Q: What does optB88-vdW on rev-vdW-DF2 geometries give for an ordered monolayer of the aminosilane C8H21NSi (O-H* + R-SiMe2(NMe2) → O-SiMe2R* + HNMe2, R = butyl) on hexagonal 4H-SiC(0001) with one OH per top-layer Si (remark: this kind of calculation missed its lab check; on the hexagonally stacked one of this polytype's two terraces; at one density or more, the reference surface relaxed to a lower form)?
A: The packing density with the lowest energy per molecule (out of 2.04, 2.44 and 3.05) is 2.04 molecules/nm².

Q: What does DD-PBE0 on HSE06 geometries give for the lithium–scandium complex (LiGa–ScGa) in wurtzite GaN (charge -1, spin 1/2, about C1 symmetry, nucleus: Ga with 4 N at 1.94 to 1.95 Å, 3.51 Å from the atom with the most spin)?
A: The quadrupole coupling eQVzz/h of ⁶⁹Ga is 1.55 MHz and the net spin on the atom (in its Voronoi cell) is -0.002 electrons.

Q: What does HSE06-D3(BJ)//r2SCAN+rVV10 give for the reaction WF5* → WF4* + F* (further dissociation; following WF6 → WF5* + F*; the grafted W is bonded to three O of the surface) on clean alpha-Al2O3 (0001) (A = 1.37 nm² per surface cell) (remark: not checked against measurements; a lower path may exist; the starting surface has a lower form)?
A: The activation barrier is 0.08 eV, the reverse barrier is 0.52 eV and the overall barrier (largest rise from any state to a later one) is 0.08 eV.

Task: estimate the r2SCAN meta-GGA result for an O atom (bonded to 4 In; 3.05 Å from the defect) at interstitial H (charge -1; as a hydroxyl; nearest metals Ga at 2.4 Å, In at 2.7 Å, In at 2.7 Å, In at 2.9 Å and In at 3.1 Å) in amorphous In-Ga-Zn-O (In:Ga:Zn = 4:1:1) (remark: not checked against measurements; a learned potential made the glass; metals trap two of the electrons, and in HSE06 such forms are almost never as stable as charge +1; includes a lasting rearrangement of the glass; without the cell's charged background, about 0.2 eV higher per unit of positive charge; with the core hole its sign may differ).
Answer: initial-state O 1s binding-energy shift (relative to its element's mean in the defect-free film) -0.30 eV and initial-state O 1s binding-energy shift (relative to the same atom without the defect) -0.40 eV

Q: What does HSE06 on r2SCAN geometries give for an O atom (bonded to 1 In and 2 Ga; 3.94 Å from the defect) at interstitial H (charge -1; as H on metal; nearest metals In at 1.9 Å, In at 2.0 Å, Ga at 3.2 Å, Ga at 3.2 Å and In at 3.5 Å) in amorphous In-Ga mixed oxide with a molar In-to-Ga ratio of 1:2 (remark: such values missed their lab check; a learned potential made the glass; usually not the lowest form at this charge; includes a lasting rearrangement of the glass)?
A: The quadrupole coupling C_Q of ¹⁷O is 5.28 MHz.

Task: estimate the RPBE//rev-vdW-DF2 result for the formation of CH3CH(CH2)OH* and H* from CH3CH(CH3)OH* on the Ir(111) slab with EtCp preadsorbed at a surface density of 1.9 nm⁻² (in-plane cell area 1.61 nm²).
Answer: activation barrier from the adsorbed reactant 1.40 eV

Q: What does HSE06 hybrid DFT give for near-interface As vacancy in HfO2/GaAs(110) (7.1 Å into the GaAs from interface 1, the upper (110) face of GaAs against HfO2, site bonded to 4 Ga) (remark: one site in one model; the defect moves or rebonds away from this site; this method missed its lab check)?
A: The transition level above valence band of GaAs (-1/-3) is 1.01 eV, the transition level below conduction band of GaAs (-1/-3) is 0.24 eV, the transition level above valence band of amorphous HfO2 (-1/-3) is 4.41 eV and the transition level below conduction band of amorphous HfO2 (-1/-3) is 1.14 eV.

Q: What does harmonic transition-state theory on rev-vdW-DF2 give for the reaction SiH3N(CH3)2* → SiH2N(CH3)2* + H* on Si-terminated TaSi2(10-12) precovered with 6.5 I per nm² (1.53 nm² cell) (remark: this method missed its lab check on clean surfaces' barriers; the surface itself rearranges; the search may have missed a lower arrangement of the layer; may be too fast, as any rise to the separated fragments isn't counted)?
A: The log10 of the reaction probability per collision from the gas (300 °C, if the layer doesn't block it) is -18.4.

Q: What does rev-vdW-DF2//r2SCAN+rVV10 give for the reaction Si2H5* → SiH(SiH3)* + H* (decomposition of an adsorbed fragment; the group's H moves to a surface Ge atom that is two bonds from its site, and its Si atom bonds to a surface Ge atom that is two bonds from its site) at the two atoms of one dimer (Ge-Si2H5 and Ge-H) on Ge-terminated Si(001)-(2×1), clean apart from the reaction site, with Ge as the top atomic layer (A = 2.36 nm² per surface cell) (remark: not checked against measurements; the reference surface relaxed to a lower form)?
A: The reaction energy (to the product, at the best site found) is -0.05 eV.

Task: estimate the r2SCAN+rVV10 with PBEsol's Born charges and ε∞ result for rutile TiO2 codoped with 1 Gd_Ti and 1 F_O per 16 f.u. (T = 0 K, single domain, strain fixed at the zero-stress geometry, most favorable configuration found, SG Cm, ideal rutile cell axes, a ≤ b) (remark: this method missed its lab check; the rutile cell can't hold a distortion that may lower it; the cell is polar, so this may be a frozen ferroelectric's response; undoped rutile TiO2 comes out much too soft).
Answer: permittivity between fields of ±1 MV/cm (along c) 205, polarization induced by 1 MV/cm (along c) 18.05 μC/cm² and energy density stored at 1 MV/cm (along c) 8.88 J/cm³

Q: What does finite-field PBEsol give for those unreacted C-H bonds that were held in place (30 per cell) around the step O-H* + SiMe3(NMe2) → O-SiMe3* + HNMe2 on α-cristobalite SiO2(101) with 2.4 OSiMe3 and 2.4 OH per nm² (1.6 nm² cell) (remark: not checked against measurements; one of several forms of this termination; each bond is taken as a local mode)?
A: The summed infrared intensity of their stretches (before the step, field normal to the surface) is 24 km/mol.

Task: estimate the r2SCAN meta-GGA result for the silicon–vacancy complex (SiZn–VZn) in wurtzite OZn (charge 0, C1 symmetry, local vibrational mode: the highest of 5 found about its light atoms, mainly a stretch of O-Si) (remark: its lab check passed, but had no case like this; further local modes may be missing).
Answer: harmonic wavenumber 933 cm-1, harmonic wavenumber (³⁰Si in place of ²⁸Si at the defect's Si) 921 cm-1 and harmonic wavenumber (¹⁸O in place of ¹⁶O at an O 1.62 Å from the defect's Si) 905 cm-1

Q: What does rev-vdW-DF2//r2SCAN+rVV10 give for the reaction Al(NMe2)* + F* + HNMe2(g) → Al(NMe2)2* + HF(g) at a top Al atom (originally bonded to 6 F) on six-coordinate site of α-AlF3(01-12) (surface area of 1.92 nm² per cell) (remark: not checked against measurements; a state may be metastable)?
A: The reaction energy of the ligand's uptake is 1.33 eV.

Task: estimate the r2SCAN meta-GGA result for an O atom (bonded to 1 Ga and 3 Zn at 1.83 to 2.26 Å) in amorphous Ga-Zn mixed oxide with a molar Ga-to-Zn ratio of 1:2 (pristine, quenched model 4) (remark: such values missed their lab check; a learned potential made the glass; the sign means little, as η is near 1).
Answer: quadrupole coupling C_Q of ¹⁷O 3.77 MHz and field-gradient asymmetry η 0.90

Q: What does r2SCAN+rVV10 give for a shorted capacitor of polar (Pca21) Hf0.5Zr0.5O2 (111) between Pt(111) electrodes (6 cation planes thick, ordered alloy, fcc Pt strained to fit the film, abrupt single-domain model, polarization counted from cubic fluorite, with Al in place of all the outermost cations and 1/2 O removed for each outermost cation at its top interface, polarized away from the top interface, at the interface that the polarization points toward) (remark: not checked against measurements; an electrode reconstructed)?
A: The areal density of contacts from the film's O to the electrode's Pt is 6.6 per nm², the shortest length of contacts from the film's O to the electrode's Pt is 2.06 Å, the mean length of contacts from the film's O to the electrode's Pt is 2.13 Å, the areal density of contacts from the film's Hf to the electrode's Pt is 13.3 per nm², the shortest length of contacts from the film's Hf to the electrode's Pt is 2.82 Å and the mean length of contacts from the film's Hf to the electrode's Pt is 3.26 Å.

Q: What does HSE06 on r2SCAN geometries give for a Ga atom (bonded to 4 O at 1.80 to 1.87 Å) in amorphous Ga-Zn mixed oxide with a molar Ga-to-Zn ratio of 5:1 (pristine, quenched model 6) (remark: such values missed their lab check; a learned potential made the glass)?
A: The quadrupole coupling C_Q of ⁷¹Ga is -16.3 MHz.

Task: estimate the HSE06 ΔSCF on r2SCAN+rVV10 geometries result for a C atom (in C4H10AlO; bonded to H, O and 2 C) of the adsorbed product of the step O-H* + AlMe2(OiPr) → O-AlMe(OiPr)* + CH4 on OH-terminated m-ZrO2(001) (7.5 bridging OH nm⁻²) (surface coverage 0.93 nm⁻²) (remark: not checked against measurements; the product may have lower forms).
Answer: core-level C 1s binding-energy shift (relative to C bonded to H, O and 2 C in gaseous AlMe2(OiPr)) -0.89 eV

Q: What does detailed balance with unit sticking on r2SCAN+rVV10//rev-vdW-DF2 give for CH2CCH2 adsorbed on Hf/N-terminated HfN(100) (remark: the same calculation in rev-vdW-DF2 missed its lab check on binding energies)?
A: The log10 of the desorption rate constant in s⁻¹ (200 °C) is -8.9, the log10 of the desorption rate constant in s⁻¹ (300 °C) is -4.4 and the log10 of the desorption rate constant in s⁻¹ (400 °C) is -1.2.

Task: estimate the HSE06 hybrid DFT result for the oxygen–scandium complex (ON–ScAl) in 2H-AlN (charge 0, spin 1/2, about C1 symmetry, nucleus: Al with 4 N at 1.87 to 1.91 Å, 3.0 Å from the atom with the most spin) (remark: the isotropic part lacks core polarization).
Answer: principal ²⁷Al hyperfine value (smallest in size) 0.55 MHz, principal ²⁷Al hyperfine value (middle in size) -10.6 MHz and principal ²⁷Al hyperfine value (largest in size) -10.7 MHz

Task: estimate the LAK on r2SCAN geometries result for ZnO:Ti (P6₃mc) with [Ti] = 5.9×10²⁰ cm⁻³ (1.39% of Zn sites) (non-SOC calculation, ordered array of neutral impurities, host at its undoped r2SCAN lattice constants) (remark: not checked against measurements).
Answer: mean energy of the lowest Ti d level in the conduction band (above the valence band edge) 2.91 eV, bottom of the lowest Ti d level in the conduction band (above the valence band edge) 2.87 eV, top of the lowest Ti d level in the conduction band (above the valence band edge) 2.94 eV, filling of the lowest Ti d level in the conduction band 0.0 % and share on Ti of the lowest Ti d level in the conduction band 70 %

Q: What does HSE06 hybrid DFT give for cadmium incorporated on the magnesium sublattice (CdMg) in rock-salt MgO (total magnetization (μB): 1 for q = +1, 0 for q = 0) (remark: from an extrapolated curve; such values missed their lab check)?
A: The relaxation energy (charge +1, from the geometry of charge 0) is 0.77 eV and the Huang Rhys factor (charge +1, from the geometry of charge 0) is 11.

Task: estimate the r2SCAN meta-GGA result for the tungsten–vacancy complex (WHf–VHf) in monoclinic HfO2 (total magnetization (μB): 1 for q = -1, 0 for q = -2) (remark: one charge is never the lowest (negative U); such energies were too low in their lab check).
Answer: vertical emission energy if radiative (electron capture at charge -1) 2.43 eV

Task: estimate the DFT (PBEsol) result for the band of the Zn-C stretch of CH2 bonded to C and Zn (one mode per cell) at the reacting site after the step ZnEt2 → ZnEt* + Et* on Ru(0001), with a quarter layer of O in hcp hollows (2×2) (1.0 nm² cell) (remark: the product may have lower forms).
Answer: mean length of the stretching bonds 1.947 Å

Task: estimate the LAK on r2SCAN geometries result for an O atom (bonded to 2 In and 1 Ga; 2.94 Å from the defect) at an O vacancy holding one H (charge -1; as H on metal; the missing O was bonded to 2 In and 2 Ga; nearest metals In at 1.9 Å, Ga at 2.1 Å, In at 2.2 Å, Ga at 2.3 Å and Ga at 3.4 Å) in amorphous In-Ga mixed oxide with a molar In-to-Ga ratio of 2:1 (remark: such values missed their lab check; a learned potential made the glass; it may ionize in a larger cell; metals trap two of the electrons, and in HSE06 such forms are almost never as stable as charge +1; includes a lasting rearrangement of the glass).
Answer: quadrupole coupling C_Q of ¹⁷O 5.02 MHz